Calculated properties

scalar-relativistic Hartree-Fock gives a neutral Zn atom interacting with a neutral Ga atom in vacuum (lowest electronic state found, relative to the separate atoms) (remark: not checked against measurements) an interaction potential at an internuclear distance of 0.6 Å of 810.4 eV, an interaction potential at an internuclear distance of 0.7 Å of 470.2 eV, an interaction potential at an internuclear distance of 0.8 Å of 282.6 eV, an interaction potential at an internuclear distance of 0.9 Å of 172.8 eV, an interaction potential at an internuclear distance of 1 Å of 102.4 eV and an interaction potential at an internuclear distance of 1.1 Å of 62.73 eV.
transition-state theory on HSE06-D3(BJ)//r²SCAN+rVV10 predicts that the reaction O-H* + Ru(EtCp)2 → O-Ru(EtCp)* + EtCpH (Ru(EtCp)2 = bis(ethylcyclopentadienyl)ruthenium) at a full inhibitor layer of bis(dimethylamino)dimethylsilane (bound by SiMe2(NMe2)2 + H* → SiC4H12N* + C2H7N; 0.7 per nm²) on amorphous SiO2 with a methylated surface, used as a model of SiOCH, having 2.8 Si-CH3 and 1.4 OH per square nanometer (1.45 nm² cell, gas at 10 Pa) (remark: not checked against measurements; an unconfirmed saddle; one patch of a glass that a learned potential made; the slab may have a lower form; with estimated vibrations) has an Arrhenius Ea of the reaction from the adsorbed state at 250 °C of 2.53 eV, a log10 of the surface reaction rate constant relative to the adsorbed state, k in s⁻¹, T = 250 °C of -11.2, a log10 of the reverse rate constant in s⁻¹ at 250 °C of 8.3 and a log10 of the reaction probability at 250 °C of -22.8.
rev-vdW-DF2 gives the reaction Ti(CH3CH(CH3)O)2* + H* → Ti(CH3CH(CH3)O)* + CH3CH(CH3)OH* on Al-terminated γ-TiAl(110) (remark: this method missed its lab check; the saddle is only one stage's, and another may be higher; DFT didn't follow the whole path) an Ea relative to separately adsorbed reactants of 2.38 eV.
ωB97M(2)//PBE0-D3(BJ) gives the gas-phase reaction Ba(nacnac)2 → Ba(nacnac) + nacnac (nacnac: N,N'-dimethyl-2,4-pentanediiminato) (remark: not checked against measurements) a BDE at 298 K of 365.9 kJ mol⁻¹.
r²SCAN on r²SCAN+rVV10 geometries predicts that an O atom (bonded to H and C, and to Ti of the surface) of intact adsorbed acetic acid on bare C54-phase TiSi2(001) (coverage 0.64 per nm²) (remark: the thin slab distorts; the surface is metastable, as it has a lower form) has a Bader atomic charge q(O) in the electronic ground state of -1.20 e, a Q_Bader of O (final state, incl. core-hole charge) of -0.78 e and an adsorbate Bader electron gain in the core-hole state (overstates charge transfer) of 0.46.
HSE06 hybrid DFT gives interstitial N inside the layer in free-standing monolayer WSi2N4 (remark: the same atoms are lower as another defect; an unsure charge correction; such values missed their lab check) a (−/2−) defect level above the top of the valence band of 3.22 eV, a (−/2−) defect level below the bottom of the conduction band of -0.58 eV and a vacuum-referenced (-1/-2) charge transition level of -2.26 eV.
LAK + Landauer transport predicts that the Σ11 (113)[1-10] symmetric tilt grain boundary in CsCl-type NiAl (remark: the same calculation in r2SCAN missed its lab check on pure metals' clean boundaries) has an area-specific resistance of 0.531 fΩ m², an average electron reflection coefficient of 35.0 % and an area-normalised Landauer conductance, G/A of 0.6599 ×10¹⁵ S/m².
HSE06 hybrid DFT predicts that a C substitutional on O (CO) in periclase (MgO) (charge +3, spin 1/2, about Cs symmetry, nucleus: C with 2 O at 1.43 Å and 4 Mg at 1.97 to 2.40 Å, part of the defect and with the most spin) (remark: this charge is never the stable one) has an isotropic HFCC for ¹³C of 115 MHz, a dipolar ¹³C hyperfine coupling constant T (A∥ = a_iso + 2T) of 75.9 MHz, an integrated spin magnetization in the atom's Voronoi volume of 0.619 electrons, a PAW-sphere s spin population of the atom of 0.029 electrons and a p-orbital spin population in the atom's PAW sphere of 0.384 electrons.
PBEsol + a wind-force scattering model predicts that the jump of one solute Ta atom into a neighboring Ru vacancy in Ru (space group P63/mmc) (2.64 Å jump with fractional vector 0.33, 0.67, 0.5) (remark: the same calculation in r2SCAN missed its lab check; its sign is often wrong in transition metals) has an electromigration wind-force coefficient K, Z*_wind × ρ, with j parallel to the jump vector (negative = force in the direction of electron flow) of 107 μΩ·cm.
r2SCAN meta-GGA predicts that an O atom (bonded to 2 In, 1 Ga and 1 Zn; 3.16 Å from the defect) (the lower in shift of 2 such) at an O vacancy holding one H (charge -1; as H on metal; the missing O was bonded to 1 Ga and 3 Zn; nearest metals Zn at 1.8 Å, Zn at 1.9 Å, Zn at 2.0 Å, Ga at 3.0 Å and In at 3.3 Å) in amorphous InGaZnO4 (remark: not checked against measurements; a learned potential made the glass; it may ionize in a larger cell; metals trap two of the electrons, and in HSE06 such forms are almost never as stable as charge +1; without the cell's charged background, about 0.2 eV higher per unit of positive charge; with the core hole its sign may differ) has an initial-state O 1s core-level binding energy shift relative to the O average in the defect-free film of -0.54 eV and an O 1s binding energy shift in the initial-state approximation, relative to the same atom without the defect of -0.21 eV.
DFT (PBEsol) gives (Zn, Ta)-codoped AlN in the rocksalt structure (16.7% and 8.33% of cation sites, respectively) (stress-free, one quasi-random Al36Zn8Ta4N48 cell) (remark: not checked against measurements) a cell parameter a of 4.139 Å.
HSE06 ΔSCF on r²SCAN geometries gives Cl on O's site in α-Al2O3 (space group R-3c) (charge +1, atom: O with 4 Al at 1.77 to 2.05 Å, 3.9 Å from the defect) (remark: such values missed their lab check) an O 1s binding energy shift with respect to the pristine bulk of 0.72 eV.
r²SCAN + harmonic transition-state theory predicts that three-coordinated Si bonded to one Ge, one O and one Si near the interface of HfO2/SiO2 on Si0.75Ge0.25(001) biaxially strained to Si (0.6 Å into the Si0.75Ge0.25 from interface 1, the upper (001) face of Si0.75Ge0.25 against SiO2, total charge 0, reaction: Si-F + H2O → Si-OH + HF) (remark: one path at one site in one model; more than one step, with one saddle converged; only H's modes are counted, with one too many at the saddle; no tunnelling; not checked against measurements) has a kH/kD for the forward reaction at 125 °C of 0.9, a kH/kD for the forward reaction at 400 °C of 0.9, a reverse H/D kinetic isotope effect at 125 °C of 0.8 and a reverse H/D kinetic isotope effect at 400 °C of 0.9.
r²SCAN+rVV10//rev-vdW-DF2 predicts that the reaction NH2* → NH* + H* on Mo(111) (remark: the same calculation in rev-vdW-DF2 missed its lab check) has an activation barrier relative to the adsorbed reactant of 1.10 eV.
r²SCAN ΔSCF on r²SCAN+rVV10 geometries predicts that a surface Cu atom (bonded to 9 Cu, and to Hf of the adsorbate; 0.3 Å below the adsorbate-free surface's top heavy atom) beside intact adsorbed HfI4 on clean Cu(111) surface (coverage 1.14 per nm²) (remark: its lab check passed, but had no case like this) has a Cu 2p3/2 core-electron binding energy (CEBE) from EF on a scale anchored to one measured line of 933.38 eV, a ΔBE(Cu 2p3/2) vs. the substrate peak of 0.58 eV, a ΔBE_initial(Cu 2p3/2) vs. substrate peak of 0.96 eV and a Cu 2p3/2 core-level shift from the substrate line (final-state part only) of -0.38 eV.
RPBE//PBE0-D3(BJ) predicts that the gas-phase reaction IrF3 → IrF2 + F (remark: not checked against measurements) has a 298 K enthalpy of reaction of 320.8 kJ mol⁻¹.
optB88-vdW//rev-vdW-DF2 gives CF3CHO(ads) → CF3CO(ads) + H(ads) on the Rh(111) surface (remark: not checked against measurements) a reaction energy relative to isolated adsorbed species, without coadsorbate interactions of -0.36 eV.
DD-r²SCAN predicts that the O vacancy (VO) in ferroelectric orthorhombic HfO2 (in its lowest form at each charge) (remark: not checked against measurements) has a relaxation volume of the defect with charge 0 of -2.0 Å^3, a slope of the defect formation energy versus biaxial strain in the (001) plane (tensile positive) for charge state 0 of 11 meV/% and a dE_f/dε (uniaxial stress ∥ [100], tensile ε > 0, q = 0) of 6 meV/%.
r²SCAN+rVV10 predicts that monoclinic (P21/c) ZrO2 with Sn on 18.8% of the cation sites (stress-free, one quasi-random Zr26Sn6O64 cell) (remark: not checked against measurements) has a mean electronic dielectric constant of 4.77.
rev-vdW-DF2 predicts that Pt(CH3)2Cp adsorbed on Si-terminated PtSi(011) (axes b < a < c) has a shortest Pt–Si bond length between adsorbate and surface of 2.47 Å, a shortest bond between an Pt atom of the adsorbate and an Pt atom of the surface of 2.82 Å, a shortest C–Si bond length between adsorbate and surface of 1.94 Å, a largest Pt-C bond length inside the adsorbate of 2.21 Å and a max. C-C bond length (adsorbate) of 1.56 Å.
ωB97M-V without VV10//ωB97X-D3(BJ) gives gaseous B(NHMe)3 (name: tris(methylamino)borane) a permanent dipole moment of 0.54 D.
ωB97M-V/C-PCM//B3LYP-D4 predicts that the aqueous cleavage of the Si-O bond of C6H18O3Si3 (SMILES C[Si]1(C)O[Si](C)(C)[O:2][Si:1](C)(C)O1, between its mapped atoms) by water (3 further explicit waters, in pure water, an alternative to the lowest path found, associative path) (remark: this method missed its lab check) has a largest free energy barrier at 25 °C measured from the reactants or any preceding minimum of 159.5 kJ mol⁻¹.
rev-vdW-DF2//r²SCAN+rVV10 predicts that the reaction GaH(g) + H* → GaH2* (insertion in a surface bond) at a surface In atom on H-covered InN(0001) (H on three top atoms in four, 1.30 nm² cell) (remark: not checked against measurements) has an adsorption energy before reaction (negative if bound) of -2.17 eV and a ΔE_rxn from the separated reactants to the product of -1.29 eV.
r²SCAN+rVV10 gives the reaction BuCCH → C6H9* + H* (by C-H scission, on the surface's metal atoms; BuCCH = 1-hexyne) on bare TiN(100) surface (1.16 nm² cell) a C–H separation at the saddle point for the bond that breaks of 1.66 Å, a lower bound on the imaginary frequency of the transition state of 663 cm^-1 and a ZPE correction to the transition-state energy, relative to the separated reactants of -0.15 eV.